r2SCAN+rVV10 run on Hf0.5Zr0.5O2 with the monoclinic P21/c structure, Ba acceptors on 3.12% of the cation sublattice, O-site vacancies (1.56%) providing charge compensation, clamped to the polar phase's (001) plane at +2% biaxial strain, in its own lowest orientation, one quasi-random Zr16Hf15BaO63 cell finished: density ρ = 7.807 g cm⁻³, effective phonon frequency of the polar modes = 340 cm^-1
r2SCAN+rVV10 run on dual cation-doped m-HfO2 (P21/c) with La on 6.25% and Ce on 3.12% of cation sites and charge-compensating vacancies on 1.56% of O sites, stress-free, one quasi-random Hf29La2CeO63 cell finished: density ρ = 9.790 g cm⁻³, effective phonon frequency of the polar modes = 324 cm^-1
rev-vdW-DF2 run on solid Ga2(C6H14NO)2(tBu)4 (C6H14NO has SMILES CC(C)(C)NCC[O-]), molecular crystal, space group P21/c, 2 formula units per primitive cell finished: mass density = 1.191 g cm⁻³, unit cell dimension along the unique axis = 17.102 Å
r2SCAN+rVV10 run on polar orthorhombic (Pca21) Hf0.5Zr0.5O2 with Ca on 6.25% of the cation sites and compensating vacancies on 3.12% of the O sites, (111) film at 0% biaxial strain, one quasi-random Hf15Zr15Ca2O62 cell finished: density ρ = 7.846 g cm⁻³, effective phonon frequency of the polar modes = 300 cm^-1
r2SCAN+rVV10 run on layer-ordered wurtzite AlN with Y on 25% of cation sites, all in every second (0001) cation layer, stress-free, Al36Y12N48 cell finished: density ρ = 3.880 g cm⁻³, effective polar phonon frequency perpendicular to c = 557 cm^-1, effective polar phonon frequency along c = 535 cm^-1
rev-vdW-DF2 run on Al2(NiPr2)2H4(cr), molecular crystal, space group C2/c, 2 formula units per primitive cell finished: mass density = 1.074 g cm⁻³, unit cell dimension along the unique axis = 15.335 Å, lowest optical phonon frequency at q = 0 = 13 cm^-1
r2SCAN+rVV10 run on ZrO2 with the monoclinic P21/c structure, Co acceptors on 9.38% of the cation sublattice, O-site vacancies (4.69%) providing charge compensation, stress-free, one quasi-random Zr29Co3O61 cell finished: density ρ = 5.673 g cm⁻³, effective phonon frequency of the polar modes = 346 cm^-1
r2SCAN+rVV10 run on wurtzite AlN with Zn on 8.33% of the cation sites and Ti on 8.33% of the cation sites, (0001) film at 0% biaxial strain, one quasi-random Al40Zn4Ti4N48 cell finished: density ρ = 3.587 g cm⁻³, effective polar phonon frequency perpendicular to c = 644 cm^-1, effective polar phonon frequency along c = 555 cm^-1
PBEsol run on W2N [I41/amd], randomly placed Al atoms on W sites, 6.2 per 100 lattice sites, or 9% of the W sites finished: density ρ = 16.6 g cm⁻³, relative volume difference from the pristine crystal with the same number of sites (uncertain by 0.5 percentage points or more) = -0.7 %
r2SCAN+rVV10 run on Hf0.5Zr0.5O2 in the tetragonal P42/nmc structure with Ba replacing 6.25% of the cations, charge-balanced by vacancies on 3.12% of the O sites, clamped to the polar phase's (001) plane at -2% biaxial strain, in its own lowest orientation, one quasi-random Hf15Zr15Ba2O62 cell (remark: the tetragonal cell is distorted, and is tetragonal only on average) finished: density ρ = 8.201 g cm⁻³, effective phonon frequency of the polar modes = 276 cm^-1
r2SCAN+rVV10 run on t-Hf0.5Zr0.5O2 (space group P42/nmc) co-doped with 3.12% La and 3.12% Al on cation sites plus 1.56% compensating V_O per O site, stress-free, one quasi-random Hf15Zr15LaAlO63 cell (remark: the tetragonal cell is distorted, and is tetragonal only on average) finished: density ρ = 8.131 g cm⁻³
PBEsol run on TaN [Fm-3m], randomly placed C atoms on N sites, 2.9 per 100 lattice sites, or 6% of the N sites (remark: the perfect host distorts too) finished: density ρ = 15.4 g cm⁻³, relative volume difference from the pristine crystal with the same number of sites (uncertain by 0.5 percentage points or more) = 0.4 %
r2SCAN+rVV10 run on Pca21-phase ZrO2 doped with 6.25% La and 3.12% Si (cation-site basis) and containing 1.56% compensating O vacancies (O-site basis), stress-free, one quasi-random Zr29La2SiO63 cell finished: density ρ = 5.940 g cm⁻³, effective phonon frequency of the polar modes = 262 cm^-1
r2SCAN+rVV10 run on tetragonal (P42/nmc) ZrO2 with Sm on 18.8% of the cation sites and compensating vacancies on 4.69% of the O sites, stress-free, one quasi-random Zr26Sm6O61 cell (remark: the tetragonal cell is distorted, and is tetragonal only on average; nearer to cubic than to tetragonal) finished: density ρ = 6.370 g cm⁻³
r2SCAN+rVV10 run on Te-doped polar orthorhombic ZrO2 (Pca2₁) with Te on 6.25% of cation sites, stress-free, one quasi-random Zr30Te2O64 cell finished: density ρ = 6.089 g cm⁻³, effective phonon frequency of the polar modes = 303 cm^-1
r2SCAN+rVV10 run on Hf0.5Zr0.5O2 with the monoclinic P21/c structure, Al acceptors on 12.5% of the cation sublattice, O-site vacancies (3.12%) providing charge compensation, clamped to the polar phase's (001) plane at 0% biaxial strain, in its own lowest orientation, one quasi-random Hf14Zr14Al4O62 cell finished: density ρ = 7.508 g cm⁻³, effective phonon frequency of the polar modes = 347 cm^-1